Calculated properties

the reaction Al(C2H5)I2* → Al(C2H5)I* + I* on Al/Cu-terminated η2-CuAl(001) (axes b < c < a) by optB88-vdW//rev-vdW-DF2 (remark: this method puts whole depositions too far uphill) → reaction energy (each species adsorbed separately) 0.06 eV